FeB2O4 (P-1) was studied in r2SCAN+U, where its hole effective mass along a direction 22° from [110] equals 9.4 mₑ and its hole band mass in a direction inclined at 5° to [001] equals 31 mₑ. C8H14MgN4O8 (P21/c) was studied in r2SCAN+rVV10, where its effective mass of holes at 3° to the bc-plane normal equals 18 mₑ and its mh* (∥ b) equals 23 mₑ. Within r2SCAN+rVV10, Br12CaSr5 (C2/m) is found to have a mh* (⊥ ab plane) of 0.69 mₑ, a hole effective mass along the a axis of 2.1 mₑ and a mh* (∥ b) of 2.1 mₑ. Within r2SCAN+rVV10, BiClS (Pnma) is found to have a hole effective mass along the a axis of 1.2 mₑ, a mh* (∥ b) of 1.6 mₑ and a hole effective mass along the c axis of 1.7 mₑ. Within r²SCAN, Cs2Mo3O12Se (P63) is found to have a hole effective mass in the ab plane of 42 mₑ and a hole effective mass along the c axis of 19 mₑ. C15H10ClNO2 (P-1) was studied in r2SCAN+rVV10, where its effective mass of holes at 6° to the bc-plane normal equals 4.5 mₑ, its hole effective mass along a direction 19° from [01−1] equals 6.6 mₑ and its hole effective mass along a direction 9° from [011] equals 16 mₑ. Within r2SCAN+rVV10, C18H17NO3S (P-1) is found to have a hole effective mass along a direction 20° from [11−1] of 3.8 mₑ, a hole effective mass along a direction 24° from [111] of 7.9 mₑ and a hole effective mass along a direction 9° from [1−10] of 30 mₑ. Within r2SCAN+rVV10, I4LiNa3 (Cmmm) is found to have a hole effective mass along the c axis of 1.4 mₑ, a mh* (∥ b) of 1.6 mₑ and a hole effective mass along the a axis of 1.9 mₑ. As2Cs2Sn (Ibam) was studied in r2SCAN+rVV10, where its hole effective mass along the c axis equals 0.78 mₑ, its mh* (∥ b) equals 1.1 mₑ and its hole effective mass along the a axis equals 1.7 mₑ. Within r2SCAN+rVV10, Cl3Cs2IPd (Amm2) is found to have a hole effective mass along the a axis of 1.3 mₑ, a hole effective mass along the c axis of 30 mₑ and a mh* (∥ b) of 41 mₑ. CoF6MnZn (P-31c) was studied in r2SCAN+U, where its hole effective mass in the ab plane equals 5.8 mₑ and its hole effective mass along the c axis equals 2.5 mₑ. Within r²SCAN, BaCdF7Ga (C2/c) is found to have an effective mass of holes at 3° to the bc-plane normal of 21 mₑ and a mh* (∥ b) of 43 mₑ. Sr2GaWO6 (P21/c) was studied in r2SCAN+U, where its hole effective mass at 4° from the c* axis equals 4.3 mₑ, its mh* (∥ b) equals 6.6 mₑ and its hole effective mass mh* at 4° from [100] equals 8.8 mₑ. tetragonal scheelite BiO4V (I41/a) was studied in r²SCAN, where its hole effective mass in the ab plane equals 1.1 mₑ and its hole effective mass along the c axis equals 1.9 mₑ. MgO (P3m1) was studied in r²SCAN, where its hole effective mass in the ab plane equals 9.0 mₑ and its hole effective mass along the c axis equals 1.2 mₑ. K3Sb2ScSe6 (C2/m) was studied in r2SCAN+rVV10, where its mh* (∥ b) equals 0.36 mₑ and its hole effective mass along the a axis equals 0.43 mₑ.